Calculated properties

formula, symmetry, system, theory, remark, result
tetragonal (P42/nmc) ZrO2 with Ce on 12.5% of the cation sites, -, "clamped to the polar phase's (111) plane at 0% biaxial strain, in its own lowest orientation, one quasi-random Zr28Ce4O64 cell", r2SCAN+rVV10, not checked against measurements, smallest pseudocubic lattice constant 5.126 Å; intermediate pseudocubic lattice parameter 5.131 Å; largest of the three pseudocubic cell lengths 5.247 Å
reaction between surface-bound SiCl and H that leaves HCl and Si adsorbed on a δ-Ni₂Si(100) surface terminated by nickel (Miller indices for b < a < c), -, -, rev-vdW-DF2, -, "Si-Cl bond length in the transition state (breaking bond) 2.65 Å; transition-state Cl–H distance for the bond being formed 1.52 Å; magnitude of the imaginary vibrational wavenumber at the saddle point, slab kept rigid 447 cm⁻¹; q_Bader(ads) at the TS 0.30 e; ZPVE correction to the forward barrier height -0.09 eV"
"AlCl₃ on unpassivated, bare Re(0001)", -, "non-dissociative adsorption, θ = 0.95 nm⁻²", r2SCAN+rVV10, "this method missed its lab check; counts from the monomer, though the vapour can be largely dimers", E_ad (negative values indicate attraction to the surface) -2.63 eV
monoclinic hafnium oxide, P2₁/c, B substitutional on Hf, HSE06, a further charge may be stable; not checked against measurements, highest stable defect charge state 3 e; minimum stable charge state -1 e
rhodium, Fm-3m, "single vacancy, in the lowest-energy configuration along its migration path", PBEsol, this method missed its lab check, isotropic elastic dipole (positive for lattice expansion) -8.9 eV
ionizing electron–TaF₅(C₂H₄) collision producing TaF₅ + C₂H₄⁺ + 2e in the gas phase, -, -, B2GP-PLYP-D3(BJ)//ωB97X-D3(BJ), not checked against measurements, reaction threshold energy from thermochemistry at 0 K 10.75 eV
amorphous In-Ga-O with In:Ga = 1:1, -, "In atom (bonded to 6 O at 2.10 to 2.37 Å), non-defective cell, melt-quench realization 3", HSE06 on r2SCAN geometries, "such values missed their lab check, which had only other elements; a learned potential made the glass", nuclear quadrupole interaction constant C_Q(¹¹⁵In) 199 MHz
single W atom on freestanding graphene containing a C monovacancy at 4% biaxial tension, -, as adsorbed, r2SCAN+rVV10, -, electrons lost by W according to Bader charge analysis 1.37 e; local magnetic moment on the W atom from Hirshfeld partitioning 1.47 μB; M_tot 2 μB; d_min(W–C) 1.94 Å
HZO, Pc, "H interstitial neighboring a C substitutional on O, polar orthorhombic phase, Hf and Zr in alternate (001) planes, charge -3, on the O site with 2 Hf at 2.13 to 2.25 Å and 2 Zr at 2.13 to 2.26 Å, atom: O with 2 Hf at 2.05 to 2.30 Å, 2 Zr at 2.18 to 2.35 Å and 3 O at 2.47 to 2.52 Å, 2.2 Å from the defect", PBEsol ΔSCF on r2SCAN geometries, such values missed their lab check, O 1s XPS chemical shift vs. the equivalent site in the defect-free crystal -0.49 eV; ΔE_B(O 1s) relative to the perfect-crystal O site average -0.72 eV
wurtzite-type Al₀.₈₃Sc₀.₁₇N with gallium substituted on 8.33% of the cation sites, -, "stress-free, single Al₃₆Sc₈Ga₄N₄₈ special quasirandom structure, collective polarization reversal through the hexagonal-BN-like intermediate", r2SCAN+rVV10, -, V‡ per cation site 20.89 Å³; transition-state c/a ratio 1.287; calculated band gap E_g (at the transition state) 2.6 eV
α-cristobalite SiO2(101) with 4.9 single silanols per nm², -, "band of the Si-O stretch of OH bonded to Si (mixed with the bend of OH bonded to Si; motion of the slab's own bonds; 5 modes per cell) at the reacting site before the step O-H* + HfBr4 → O-HfBr3* + HBr, 1.6 nm² cell", r2SCAN+rVV10, such values missed their lab check in r2SCAN+rVV10, intensity-weighted band center in the harmonic approximation 917 cm⁻¹; ω_harm (D in place of H) 880 cm⁻¹
3C-SiC, F-43m, "In on Si's site, charge -1, no free-carrier scattering, 1e20 defects/cm³", HSE06 (partly with r2SCAN force constants) + T-matrix and Boltzmann transport, "the same calculation in r2SCAN missed its lab check on dopants that give free carriers; the defect's scattering is probably a little low; may not be converged in the phonon mesh; from a small supercell, whose images affect the defect strongly", κ_lat at room temperature with the defect modeled as a pure force-constant perturbation 376 W m⁻¹ K⁻¹